{"compound": "unsupported 4-cation-layer Hf0.5Zr0.5O2 (110) slab cleaved from the centrosymmetric orthorhombic Pbcn phase", "system": "indexed on a 5.0 × 5.7 × 5.2 Å cell, Hf and Zr in alternate planes, with 3 H2O taken up on each face per 39 Å² cell", "method": "r2SCAN+rVV10", "remark": "not checked against measurements; it may have no barrier to the lower form; some molecules are loosely bound and turn easily; sensitive to the arrangement of H; only metastable", "mean bond length of O bound to 3 cations (at the face with the higher vacuum level) [Å]": 2.10, "mean Bader charge of O bound to 3 cations (at the face with the higher vacuum level) [e]": -1.33, "mean bond length of OH bound to 1 cation (at the face with the higher vacuum level) [Å]": 2.01, "mean Bader charge of OH bound to 1 cation (at the face with the higher vacuum level) [e]": -0.67, "mean bond length of OH bound to 2 cations (at the face with the higher vacuum level) [Å]": 2.15, "mean Bader charge of OH bound to 2 cations (at the face with the higher vacuum level) [e]": -0.70}
{"compound": "freestanding HfO2 membrane with (111) faces and 5 cation layers, derived from the polar oIII polymorph (Pca2_1)", "system": "polar axis c, with 4 × (O added as a peroxide) on each face per 45 Å² cell", "method": "r2SCAN+rVV10", "remark": "not checked against measurements; the relaxation didn't fully converge; without spin, though a triplet is lower in r2SCAN+rVV10", "mean bond length of O bound to 3 cations (at the polarization's negative face) [Å]": 2.11, "mean Bader charge of O bound to 3 cations (at the polarization's negative face) [e]": -1.30, "mean bond length of O bound to 4 cations (at the polarization's negative face) [Å]": 2.18, "mean Bader charge of O bound to 4 cations (at the polarization's negative face) [e]": -1.34, "mean bond length of peroxide O bound to 1 cation (at the polarization's negative face) [Å]": 2.10, "mean Bader charge of peroxide O bound to 1 cation (at the polarization's negative face) [e]": -0.36}
{"compound": "isolated TiO2(100) slab of 8 cation layers cleaved from bulk anatase (I41/amd)", "system": "2×1 cell, with 2 × (O replaced by 2 Cl) on each face per 72 Å² cell", "method": "r2SCAN+rVV10", "remark": "not checked against measurements", "mean bond length of O bound to 3 cations (at the surface) [Å]": 1.97, "mean Bader charge of O bound to 3 cations (at the surface) [e]": -1.19}
{"compound": "free-standing (01-11) La2O3 slab (hexagonal, P-3m1) comprising 6 cation layers", "system": "indexed on a 3.9 × 3.9 × 6.1 Å cell, 2×1 cell, with 8 H2O taken up on each face per 55 Å² cell", "method": "r2SCAN+rVV10", "remark": "not checked against measurements", "mean bond length of O bound to 3 cations (at the surface) [Å]": 2.31, "mean Bader charge of O bound to 3 cations (at the surface) [e]": -1.31, "mean bond length of O bound to 4 cations (at the surface) [Å]": 2.44, "mean Bader charge of O bound to 4 cations (at the surface) [e]": -1.36, "mean bond length of OH bound to 2 cations (at the surface) [Å]": 2.62, "mean Bader charge of OH bound to 2 cations (at the surface) [e]": -0.74}